First-principles data

When BaRh2In (space group P63/mmc) is calculated with HSE06 hybrid DFT (remark: doubtful: it includes the strain energy of another functional's geometry), the E_f is -0.45 eV per atom. When NbVB (space group I4/mmm) is calculated with r2SCAN+D3(BJ), the E_f is -0.64 eV per atom. When SrCa7N4H4 (space group R3m) is calculated with PET-OMAD-S (machine-learned potential), the E_f is -0.86 eV per atom. When SiSn (space group Pmna) is calculated with HSE06 hybrid DFT (remark: doubtful: it includes the strain energy of another functional's geometry), the E_f is 0.14 eV per atom. When Ba2Mg3AlGe4 (space group P-4m2) is calculated with PBEsol+D3(BJ), the E_f is -0.50 eV per atom. We ran HSE06 hybrid DFT on ZnReF6 (space group R-3) and found that its E_f is -2.36 eV per atom. We ran r2SCAN+rVV10 on NbMoCr3C2 (space group Cm) and found that its E_f is -0.07 eV per atom. We ran r2SCAN+D3(BJ)-ATM on Sc5As4Se (space group I4/m) and found that its E_f is -1.73 eV per atom.